Computed values

Task: estimate the SevenNet-0 (machine-learned potential) result for AgCu5Zn4 (P4/mmm).
Answer: volume 13.4 Å³/atom

Q: What does HSE give for SrMg5TeSe5 (No. 1)?
A: The energy of mixing from SrMg5Te6 and SrMg5Se6 in the C2/m structure is 15.67 meV/atom.

Task: estimate the v2-sregTM result for a neutral Fe vacancy (site 1 of 3) in Fe3PtAl4 (P4/mmm) (32-atom cell) (remark: doubtful).
Answer: net spin moment of the cell 4.415 μB

Task: estimate the r²SCAN+D4 result for ordered Hg0.2Zn0.8S0.4Te0.6 (No. 160).
Answer: calculated gap between filled and empty levels 0.000 eV

Task: estimate the HSE result for the Cs2TiF4Cl2(010) surface (No. 12) (d_slab = 6.9 Å).
Answer: electron affinity 2.98 eV

Task: estimate the rVV10 result for TaMoS3Se (No. 8) (remark: without LO-TO splitting).
Answer: highest zone-center phonon 373 cm-1

Task: estimate the r²SCAN+SOC result for Mg5ZnGa6 (No. 71).
Answer: density of states within about 0.4 eV of the Fermi level 0.316 states/eV per atom

Task: estimate the r²SCAN result for the SrZnIn2Sn(100) surface (No. 107) (d_slab = 7.1 Å).
Answer: surface energy 0.58 J/m2

Q: What does DFT-LDA give for V3Pd6CuAg2 (No. 65)?
A: The density of states within about 0.4 eV of the Fermi level is 0.879 states/eV per atom.

Task: estimate the GGA-PBEsol result for Pb substituting for In (site 1 of 5) in In5Ga2P2As5 (Cm) (1 in 20) (remark: doubtful).
Answer: net spin moment of the cell 0.330 μB and largest spin moment on one atom 0.033 μB

Q: What does r²SCAN give for a tin-for-antimony substitution in a sheet of Cu2Sb2S5 (substitution level 1/8)?
A: The work function is 6.04 eV.

Q: What does r²SCAN+SOC give for RuRh4 (R-3m)?
A: The formation energy is 0.01 eV/atom.

Q: What does HSE give for the ordered AgTe0.5S1.5(010) surface (No. 9) (d_slab = 17.0 Å)?
A: The ionization potential is 5.74 eV.

Task: estimate the r²SCAN+rVV10 result for a neutral Co vacancy in CoIn6 (P4/mmm) (28-atom cell, In-rich).
Answer: formation energy 0.17 eV

Task: estimate the HSE result for a (110) film of SrLa4Ag5 (about 8 Å thick, with Zn for the outermost Ag).
Answer: work function 2.95 eV

Q: What does GGA-PBEsol give for the NbCuSe2(11-20) surface (No. 186) (d_slab = 7.0 Å)?
A: The surface energy is 1.00 J/m2.

Task: estimate the r²SCAN result for Ti2Pd2InBi (I-42d).
Answer: formation energy -0.47 eV/atom

Task: estimate the r²SCAN+SOC result for ScRh2Pt2In3 (No. 8) (remark: doubtful: the cells may differ in a second way, such as a distortion that only some of them made, so their differences needn't come from the stated change).
Answer: density of states within about 0.4 eV of the Fermi level 0.371 states/eV per atom

Q: What does HSE give for CaY4Rh5 (No. 123) (remark: doubtful: it includes the strain energy of another functional's geometry)?
A: The formation energy is -0.93 eV/atom.

Task: estimate the r²SCAN result for a neutral indium vacancy defect (next to 1 Hf, 4 In and 7 Ti) in HfTi5In6 (No. 71) (36-site supercell).
Answer: mean outward shift of the defect site's first shell of neighbours -0.036 Å and largest shift of a host atom 0.142 Å

Task: estimate the r²SCAN result for the (010) surface of ZnSnAsSb (Cc) (12.9 Å film).
Answer: ionization potential 4.86 eV

Q: What does PET-OMat-S (machine-learned potential) give for a gold-for-rhodium substitution in IrRh3 (No. 221) (substitution level 1/24)?
A: The substitution energy is 0.91 eV.

Task: estimate the WC result for Ga8RhSe7 (No. 12) (dopants close together) (remark: doubtful: it includes the strain energy of another functional's geometry).
Answer: interaction energy of the pair (negative for attraction) -1.467 eV

Q: What does vdW-DF-C09 give for NaAgCd2In2S6 (No. 6)?
A: The volume is 25.5 Å³/atom.